Simulation summary

We ran r²SCAN on ZnCo2N2 (space group P-3m1, no. 164) and found that its density is 7.61 g/cm³, its energy above competing phases is 310 meV/atom, its cohesive energy is 3.83 eV/atom and its states at Fermi level is 0.21 per eV per atom.

When sodium tellurate dihydrate (Na2H4TeO6) (space group C2/m, no. 12) is calculated with r2SCAN+rVV10, the shear modulus is 25 GPa and the Young's modulus is 64 GPa.